{"compound": "Zr3Se4Te2", "space_group": "#156", "method": "r2SCAN+rVV10", "N(E) within ~0.2 eV of E_F [states/eV per atom]": 0.156}
{"compound": "V6RhSi", "space_group": "Pm-3", "method": "r²SCAN", "N(E) within ~0.2 eV of E_F [states/eV per atom]": 1.124, "Voigt–Reuss–Hill shear modulus [GPa]": 104.9, "isotropic Young's modulus in the Voigt–Reuss–Hill (VRH) scheme [GPa]": 271.5, "second-order elastic constant C11 [GPa]": 386.0, "second-order elastic constant C12 [GPa]": 136.6, "second-order elastic constant C44 [GPa]": 93.44}
{"compound": "PtGe", "space_group": "C2/m", "system": "at 2 GPa", "method": "TM", "N(E) within ~0.2 eV of E_F [states/eV per atom]": 0.417}
{"compound": "NbTiCN", "space_group": "#160", "method": "r2SCAN+rVV10", "N(E) within ~0.2 eV of E_F [states/eV per atom]": 0.337, "average Fermi velocity [10⁵ m/s]": 6.464}
{"compound": "MgPtPd2", "space_group": "#123", "system": "(001) in-plane biaxial strain of +2%", "method": "LDA", "N(E) within ~0.2 eV of E_F [states/eV per atom]": 0.957, "average Fermi velocity [10⁵ m/s]": 3.747, "total energy per atom referenced to zero strain [meV per atom]": 4.458, "mean in-plane normal stress in the tension-positive convention [GPa]": 2.389}
{"compound": "SrPtGe3", "space_group": "#107", "method": "r2SCAN+rVV10", "N(E) within ~0.2 eV of E_F [states/eV per atom]": 0.309}
{"compound": "Ti3MoAl2", "space_group": "#164", "method": "GGA-PBEsol", "N(E) within ~0.2 eV of E_F [states/eV per atom]": 0.448, "Voigt–Reuss–Hill shear modulus [GPa]": 70.07, "isotropic Young's modulus in the Voigt–Reuss–Hill (VRH) scheme [GPa]": 181.3, "second-order elastic constant C11 [GPa]": 257.4, "second-order elastic constant C12 [GPa]": 113.8, "second-order elastic constant C13 [GPa]": 75.72}
{"compound": "A15 V3Ga", "space_group": "#223", "method": "SCAN", "N(E) within ~0.2 eV of E_F [states/eV per atom]": 1.690}
{"compound": "PdAu3Zn4", "space_group": "P4/mmm", "method": "WC", "N(E) within ~0.2 eV of E_F [states/eV per atom]": 0.267}
{"compound": "YGaO2Te", "space_group": "#99", "method": "GGA-PBEsol", "N(E) within ~0.2 eV of E_F [states/eV per atom]": 0.145}
{"compound": "TiNbMoSi", "space_group": "#99", "system": "at the lattice parameters of TiNbMoGa", "method": "rev-vdW-DF2", "N(E) within ~0.2 eV of E_F [states/eV per atom]": 0.759, "average Fermi velocity [10⁵ m/s]": 3.166}
{"compound": "SnPbGe3Si3", "space_group": "#6", "system": "(001) in-plane biaxial strain of +2%", "method": "PBEsol+SOC", "N(E) within ~0.2 eV of E_F [states/eV per atom]": 0.076}